CuO(acac)* dissociation to Cu(acac)* + O* on the (111) surface of copper, acac: acetylacetonate / rev-vdW-DF2 (remark: this method puts whole depositions too far uphill) / reaction energy (each species adsorbed separately): 0.19 eV
Si(001)-(2×1), bare except at the reaction site, reaction Ge2H5* → GeH2* + GeH3* (decomposition of an adsorbed fragment; the group's GeH3 moves to a surface Si atom that is two bonds from its site, and its Ge atom bonds to a surface Si atom that is three or more bonds from its site) at the two atoms of one dimer (Si-Ge2H5 and Si-H), surface cell area 2.36 nm² / HSE06-D3(BJ)//r2SCAN+rVV10 (remark: not checked against measurements; the surface rearranged as it relaxed) / reaction energy (to the product, at the best site found): -0.80 eV
bare W(110), reaction MoOCl4 → MoOCl3* + Cl* at a full inhibitor layer of bis(dimethylamino)dimethylsilane (bound by SiMe2(NMe2)2 → SiC4H12N* + C2H6N*; 1.3 per nm²), 1.48 nm² cell / rev-vdW-DF2//r2SCAN+rVV10 (remark: not checked against measurements; other bonds change too) / reaction energy (from the separated reactants to the adsorbed products): -4.71 eV
bond scission of adsorbed CH₂CCH₂ that gives CH₂CCH* and H* on molybdenum (111) / optB88-vdW//rev-vdW-DF2 (remark: not checked against measurements) / reaction energy (each species adsorbed separately): -0.63 eV
bond scission of adsorbed CH₃O that gives HCHO* and H* on rhodium (211) / rev-vdW-DF2 (remark: not checked against measurements) / reaction energy (each species adsorbed separately): -0.07 eV
reaction NbH3Cp2* → NbH3(cyclo[CCHCHCHCH])(Cp)* + H* on Si-terminated NbSi2(10-12) / optB88-vdW//rev-vdW-DF2 (remark: this method puts whole depositions too far uphill) / reaction energy (each species adsorbed separately): -0.66 eV
ligand dissociation step Ru(acac)(CO)₂(ad) → acac(ad) + Ru(CO)₂(ad) on the (10-11) facet of Ru, acac: acetylacetonate / rev-vdW-DF2 (remark: this method puts whole depositions too far uphill) / reaction energy (each species adsorbed separately): -0.56 eV
amorphous HfO₂ with 6.7 OH/nm², reaction O-H* + HfCpCl3 → O-Hf(C5H5)Cl2* + HCl (HfCpCl3 = trichloro(cyclopentadienyl)hafnium) at a full inhibitor layer of bis(dimethylamino)dimethylsilane (bound by SiMe2(NMe2)2 + H* → SiC4H12N* + C2H7N; 1.7 per nm²), 1.19 nm² surface unit cell / rev-vdW-DF2//r2SCAN+rVV10 (remark: not checked against measurements; one patch of a glass that a learned potential made) / reaction energy (from the separated reactants to the separated products): 1.02 eV
MoO(NH₂)Cl₃* → MoOCl₃* + NH₂* on the Mo/N-terminated β-Mo₂N(001) surface / optB88-vdW//rev-vdW-DF2 (remark: this method puts whole depositions too far uphill) / reaction energy (each species adsorbed separately): -0.21 eV
the reaction Mo(CH3C(CH2)(CH3)N)((CH3)3CN)* → Mo((CH3)3CN)* + CH3C(CH2)(CH3)N* on Si-terminated Mo3Si(110) / rev-vdW-DF2 (remark: this method puts whole depositions too far uphill) / reaction energy (each species adsorbed separately): 0.03 eV
reaction TaH2(Cp)* → TaH2* + (Cp)* on N-terminated ε-TaN(10-11) / optB88-vdW//rev-vdW-DF2 (remark: this method puts whole depositions too far uphill) / reaction energy (each species adsorbed separately): 1.08 eV
SiF₂_ads → SiF_ads + F_ads on silicon-terminated TiSi₂(111) with the C54 structure / RPBE//rev-vdW-DF2 (remark: not checked against measurements) / reaction energy (each species adsorbed separately): 0.41 eV